Within RPBE, W diffusion along the Σ5 (001) twist grain boundary in bcc Mo (remark: the same calculation in r2SCAN missed its lab check) is found to have an Arrhenius activation energy for diffusion along [310], including any point-defect formation term of 2.44 eV, an Arrhenius activation energy for diffusion along [-130], including any point-defect formation term of 2.44 eV, an activation energy difference relative to bulk diffusion, along the easiest direction of -1.77 eV and an E_a,gb(min) − E_a,bulk + ΔE_seg of -1.74 eV.
Ge diffusion along the (11-22)[1-100] symmetric tilt grain boundary in hcp Ru was studied in DFT-PBEsol (remark: the same calculation in r2SCAN missed its lab check), where its Arrhenius activation energy for diffusion along [1-100], including any point-defect formation term equals 4.11 eV, its Arrhenius activation energy for diffusion along [11-2-3], including any point-defect formation term equals 3.75 eV, its activation energy difference relative to bulk diffusion, along the easiest direction equals -0.99 eV and its E_a,gb(min) − E_a,bulk + ΔE_seg equals -1.37 eV.
O diffusion along the Σ9 (114)[1-10] symmetric tilt grain boundary in fcc Au was studied in DFT-PBEsol (remark: the same calculation in r2SCAN missed its lab check), where its Arrhenius activation energy for diffusion along [1-10], including any point-defect formation term equals 0.24 eV, its Arrhenius activation energy for diffusion along [22-1], including any point-defect formation term equals 0.78 eV, its activation energy difference relative to bulk diffusion, along the easiest direction equals -0.39 eV and its E_a,gb(min) − E_a,bulk + ΔE_seg equals -0.93 eV.
Within DFT (r2SCAN), N diffusion along the coincidence interface of Ru(0001) with TiN(001) (periodic interface cell with 16:11 surface cells, 4.3° between the lattices, TiN strain 3.1% × -0.2%) (remark: this method missed its lab check; an idealized interface) is found to have an Arrhenius activation energy for diffusion along [2-1-10], including any point-defect formation term of 1.47 eV, an Arrhenius activation energy for diffusion along [01-10], including any point-defect formation term of 1.47 eV, an activation energy difference relative to bulk diffusion, along the easiest direction of 0.46 eV and an E_a,gb(min) − E_a,bulk + ΔE_seg of -0.85 eV.
N diffusion along the Σ7 (321)[-111] symmetric tilt grain boundary in bcc Ta was studied in DFT-PBEsol (remark: the same calculation in r2SCAN missed its lab check), where its Arrhenius activation energy for diffusion along [-111], including any point-defect formation term equals 1.30 eV, its Arrhenius activation energy for diffusion along [1-45], including any point-defect formation term equals 2.21 eV, its activation energy difference relative to bulk diffusion, along the easiest direction equals -0.25 eV and its E_a,gb(min) − E_a,bulk + ΔE_seg equals -0.66 eV.
Si diffusion along the coincidence interface of Cu(111) with bcc Ta(110) (matched at 14:10 surface cells, rotated by 10.2°, Ta strained by 3.1% and -2.7%) was studied in DFT-PBEsol (remark: the same calculation in r2SCAN missed its lab check; an idealized interface; may depend on the cell's width), where its Arrhenius activation energy for diffusion along [-101], including any point-defect formation term equals 1.52 eV, its Arrhenius activation energy for diffusion along [1-21], including any point-defect formation term equals 1.52 eV, its activation energy difference relative to bulk diffusion, along the easiest direction equals -0.35 eV and its E_a,gb(min) − E_a,bulk + ΔE_seg equals -0.68 eV.
S diffusion along the Σ19 (331)[1-10] symmetric tilt grain boundary in fcc Cu was studied in DFT-PBEsol (remark: the same calculation in r2SCAN missed its lab check), where its Arrhenius activation energy for diffusion along [1-10], including any point-defect formation term equals 0.48 eV, its Arrhenius activation energy for diffusion along [11-6], including any point-defect formation term equals 1.08 eV, its activation energy difference relative to bulk diffusion, along the easiest direction equals -1.14 eV and its E_a,gb(min) − E_a,bulk + ΔE_seg equals -1.77 eV.
diffusive transport of Mo in a bulk bcc W matrix was studied in DFT-PBEsol (remark: the same calculation in r2SCAN missed its lab check), where its Q = E_f + E_m (E_f = 0 if no defect must form) equals 5.10 eV.
Cl diffusion along the coincidence interface of Cu(111) with O-terminated α-quartz SiO2(0001) (matched at 4:1 surface cells, rotated by 0°, SiO2 strained by 2.8% and 2.8%) was studied in RPBE (remark: the same calculation in r2SCAN missed its lab check; an idealized interface), where its Arrhenius activation energy for diffusion along [-101], including any point-defect formation term equals 1.49 eV and its Arrhenius activation energy for diffusion along [1-21], including any point-defect formation term equals 1.49 eV.
Within DFT (r2SCAN), N diffusion along the Σ5(210)[001] STGB in fcc Ag (remark: this method missed its lab check) is found to have an Arrhenius activation energy for diffusion along [001], including any point-defect formation term of 0.29 eV, an Arrhenius activation energy for diffusion along [1-20], including any point-defect formation term of 0.38 eV, an activation energy difference relative to bulk diffusion, along the easiest direction of -0.34 eV and an E_a,gb(min) − E_a,bulk + ΔE_seg of -0.76 eV.
Within RPBE, Sn atom migration along the coincidence-matched Cu(111)/TiN(111) heterointerface with N-terminated TiN (periodic interface cell with 4:3 surface cells, 30° between the lattices, TiN strain -2.4% × -2.4%) (remark: the same calculation in r2SCAN missed its lab check; an idealized interface) is found to have an Arrhenius activation energy for diffusion along [-101], including any point-defect formation term of 0.76 eV, an Arrhenius activation energy for diffusion along [1-21], including any point-defect formation term of 0.76 eV, an activation energy difference relative to bulk diffusion, along the easiest direction of -0.70 eV and an E_a,gb(min) − E_a,bulk + ΔE_seg of -0.85 eV.
Cu atom migration along the coincidence-matched Al(111)/TiN(111) heterointerface with Ti-terminated TiN (periodic interface cell with 13:12 surface cells, 16.1° between the lattices, TiN strain -1.7% × -1.7%) was studied in DFT-PBEsol (remark: the same calculation in r2SCAN missed its lab check; an idealized interface), where its Arrhenius activation energy for diffusion along [-101], including any point-defect formation term equals 1.11 eV, its Arrhenius activation energy for diffusion along [1-21], including any point-defect formation term equals 1.11 eV, its activation energy difference relative to bulk diffusion, along the easiest direction equals -0.23 eV and its E_a,gb(min) − E_a,bulk + ΔE_seg equals -0.39 eV.
Within RPBE, diffusion of ruthenium along a Σ7 (321)[-111] symmetrical tilt grain boundary in face-centered cubic rhodium (remark: the same calculation in r2SCAN missed its lab check) is found to have an Arrhenius activation energy for diffusion along [-111], including any point-defect formation term of 1.87 eV and an Arrhenius activation energy for diffusion along [1-45], including any point-defect formation term of 2.05 eV.
Within RPBE, Sn diffusion along the coincidence interface of Cu(111) with Ta-terminated trigonal Ta2N(0001) (periodic interface cell with 13:9 surface cells, 13.9° between the lattices, Ta2N strain -1.2% × -1.2%) (remark: the same calculation in r2SCAN missed its lab check; an idealized interface) is found to have an Arrhenius activation energy for diffusion along [-101], including any point-defect formation term of 1.40 eV, an Arrhenius activation energy for diffusion along [1-21], including any point-defect formation term of 1.40 eV, an activation energy difference relative to bulk diffusion, along the easiest direction of -0.05 eV and an E_a,gb(min) − E_a,bulk + ΔE_seg of -0.52 eV.
Within DFT (r2SCAN), F diffusion along the coincidence interface of Cu(111) with Ru(0001) (matched at 13:12 surface cells, rotated by 16.1°, Ru strained by -2.7% and -2.7%) (remark: this method missed its lab check; an idealized interface) is found to have an Arrhenius activation energy for diffusion along [-101], including any point-defect formation term of 1.42 eV, an Arrhenius activation energy for diffusion along [1-21], including any point-defect formation term of 1.42 eV, an activation energy difference relative to bulk diffusion, along the easiest direction of 0.32 eV and an E_a,gb(min) − E_a,bulk + ΔE_seg of -0.20 eV.
B diffusion along the coincidence interface of W(001) with TiN(001) (matched at 8:9 surface cells, rotated by 45°, TiN strained by -0.2% and -0.2%) was studied in DFT-PBEsol (remark: the same calculation in r2SCAN missed its lab check; an idealized interface), where its Arrhenius activation energy for diffusion along [010], including any point-defect formation term equals 3.25 eV, its Arrhenius activation energy for diffusion along [-100], including any point-defect formation term equals 3.25 eV, its activation energy difference relative to bulk diffusion, along the easiest direction equals 1.64 eV and its E_a,gb(min) − E_a,bulk + ΔE_seg equals -2.54 eV.
Within DFT (r2SCAN), P transport along the Σ11 (113)/[1-10] symmetric tilt grain boundary in face-centred cubic Ir (remark: this method missed its lab check) is found to have an Arrhenius activation energy for diffusion along [1-10], including any point-defect formation term of 2.25 eV, an Arrhenius activation energy for diffusion along [33-2], including any point-defect formation term of 2.66 eV, an activation energy difference relative to bulk diffusion, along the easiest direction of 0.12 eV and an E_a,gb(min) − E_a,bulk + ΔE_seg of -0.86 eV.
Within DFT-PBEsol, Cl diffusion along the coherent interface of Rh(111) with Ru(0001) (1:1 surface cells in registry, relative rotation 0°, ruthenium strained by -0.6% and -0.6%) (remark: the same calculation in r2SCAN missed its lab check; an idealized interface) is found to have an Arrhenius activation energy for diffusion along [-101], including any point-defect formation term of 3.08 eV, an Arrhenius activation energy for diffusion along [1-21], including any point-defect formation term of 3.08 eV, an activation energy difference relative to bulk diffusion, along the easiest direction of -0.09 eV and an E_a,gb(min) − E_a,bulk + ΔE_seg of -0.19 eV.
O diffusion along the coincidence interface of Rh(111) with Al-terminated α-Al2O3(0001) (matched at 3:1 surface cells, rotated by 30°, Al2O3 strained by -2.2% and -2.2%) was studied in RPBE (remark: the same calculation in r2SCAN missed its lab check; an idealized interface; some host atoms leave their sites in the lowest form; the cell's two interfaces act on each other across the thin layer), where its Arrhenius activation energy for diffusion along [-101], including any point-defect formation term equals 0.97 eV and its Arrhenius activation energy for diffusion along [1-21], including any point-defect formation term equals 0.97 eV.
H diffusion in bulk hcp Ti was studied in DFT (r2SCAN) (remark: this method missed its lab check), where its Q = E_f + E_m (E_f = 0 if no defect must form) equals 0.55 eV.
Within RPBE, Sn diffusion along the coincidence interface of Cu(111) with Ti(0001) (4:3 surface cells in registry, relative rotation 30°, titanium strained by -0.6% and -0.6%) (remark: the same calculation in r2SCAN missed its lab check; an idealized interface; may depend on the cell's width) is found to have an Arrhenius activation energy for diffusion along [-101], including any point-defect formation term of 1.00 eV, an Arrhenius activation energy for diffusion along [1-21], including any point-defect formation term of 1.00 eV, an activation energy difference relative to bulk diffusion, along the easiest direction of -0.45 eV and an E_a,gb(min) − E_a,bulk + ΔE_seg of -0.73 eV.
Ti diffusion along the coincidence interface of Ru(0001) with Ta-terminated WC-type TaN(0001) (periodic interface cell with 16:13 surface cells, 13.9° between the lattices, TaN strain 2.2% × 2.2%) was studied in DFT-PBEsol (remark: the same calculation in r2SCAN missed its lab check; an idealized interface), where its Arrhenius activation energy for diffusion along [2-1-10], including any point-defect formation term equals 3.96 eV, its Arrhenius activation energy for diffusion along [01-10], including any point-defect formation term equals 3.96 eV, its activation energy difference relative to bulk diffusion, along the easiest direction equals -1.37 eV and its E_a,gb(min) − E_a,bulk + ΔE_seg equals -1.58 eV.
C diffusion along the coincidence interface of Rh(111) with bcc Ta(110) (matched at 6:5 surface cells, rotated by 19.5°, Ta strained by -0.4% and -2.4%) was studied in RPBE (remark: the same calculation in r2SCAN missed its lab check; an idealized interface; metastable, as the host can rebuild around the defect; the defect probably lies lower away from the interface), where its Arrhenius activation energy for diffusion along [-101], including any point-defect formation term equals 0.85 eV, its Arrhenius activation energy for diffusion along [1-21], including any point-defect formation term equals 0.85 eV, its activation energy difference relative to bulk diffusion, along the easiest direction equals -0.69 eV and its E_a,gb(min) − E_a,bulk + ΔE_seg equals -1.56 eV.